Simulation summary

Formula; Symmetry; Case; Functional; Result
GaInAsSb; P3m1; +0.75% biaxial strain in the (11-20) plane; r2SCAN; "elastic strain energy 0.998 meV per atom; average in-plane normal stress (+ tensile, − compressive) 0.789 GPa"
ZnAl₂SnO₆; #164; under biaxial strain of +2.4% in the (0001) plane; rev-vdW-DF2; "elastic strain energy 10.80 meV per atom; average in-plane normal stress (+ tensile, − compressive) 5.819 GPa"
Nb5Ga; P2/m; -1.5% uniaxial strain along [100]; MACE-MPA-0 (machine-learned potential); "elastic strain energy 1.435 meV per atom; uniaxial stress (tension positive) -1.714 GPa"
SnSi3; Pmmn; -2.25% biaxial strain in the (010) plane; PET-OMat-S (machine-learned potential); "elastic strain energy 11.69 meV per atom; average in-plane normal stress (+ tensile, − compressive) -3.543 GPa"
InGa2BSb4; Pm; +3% biaxial strain in the (001) plane; MACE-MPA-0 (machine-learned potential); "elastic strain energy 13.66 meV per atom; average in-plane normal stress (+ tensile, − compressive) 2.514 GPa"
ordered In₀.₅Ga₀.₅P₀.₂₅As₀.₇₅; #156; +2.4% axial strain in the [0001] direction; vdW-DF2; "elastic strain energy 4.474 meV per atom; uniaxial stress (tension positive) 2.033 GPa"
tetragonal perovskite potassium niobate; -; -4.5% axial strain in the [001] direction; rSCAN; "elastic strain energy 15.00 meV per atom; uniaxial stress (tension positive) -3.942 GPa"
zinc gallate spinel; -; +1.5% axial strain in the [110] direction; BEEF-vdW; "elastic strain energy 1.489 meV per atom; uniaxial stress (tension positive) 3.075 GPa"
B₄N₂PAs; #160; +1.6% axial strain in the [112̄0] direction; SevenNet-l3i5 (machine-learned potential); "elastic strain energy 1.037 meV per atom; uniaxial stress (tension positive) 2.354 GPa"
Sb2S2Te; R-3m; +1.5% biaxial strain in the (0001) plane; r2SCAN+D3(BJ); "elastic strain energy 3.476 meV per atom; average in-plane normal stress (+ tensile, − compressive) 1.386 GPa"
chalcopyrite magnesium silicon phosphide; -; +2% axial strain in the [110] direction; AM05; "elastic strain energy 1.737 meV per atom; uniaxial stress (tension positive) 1.298 GPa"
ordered Sc₀.₂In₀.₆Ga₀.₂N; #160; under biaxial strain of -2.25% in the (0001) plane; r2SCAN; "elastic strain energy 13.98 meV per atom; average in-plane normal stress (+ tensile, − compressive) -7.048 GPa"
ordered In₀.₂₅Ga₀.₇₅N; #160; under +0.75% shear between [11̄00] and [112̄0]; r2SCAN; "elastic strain energy 0.226 meV per atom; shearing stress (τ) 0.777 GPa"
Ag₂BiAsO₆; #5; +2.4% axial strain in the [100] direction; PET-OMat-S (machine-learned potential); "elastic strain energy 2.949 meV per atom; uniaxial stress (tension positive) 2.766 GPa"
SiP (silicon phosphide); #12; -1.5% axial strain in the [010] direction; rVV10; "elastic strain energy 2.198 meV per atom; uniaxial stress (tension positive) -2.276 GPa"
6H-silicon carbide; #186; under biaxial strain of +1.6% in the (0001) plane; PET-OMat-S (machine-learned potential); "elastic strain energy 9.216 meV per atom; average in-plane normal stress (+ tensile, − compressive) 8.492 GPa"